* PdSn4 in Ccce: optB86b-vdW net magnetization 0.0 μB/atom
* Ho2O2(SO4) in C2/c, (310) surface: r²SCAN E_surf 0.8 J m-2
* orthorhombic Sn3TlTe4 in No. 65: r2SCAN+rVV10 D_calc 7.01 g/cm3, E_compound − E_competing phases 15 meV/atom, cohesive energy per atom 3.13 eV atom⁻¹, DOS at the Fermi level 0.42 per eV per atom
* rhombohedral Al2BiNdO6 in No. 146: r2SCAN+rVV10 E_f -3.0 eV atom⁻¹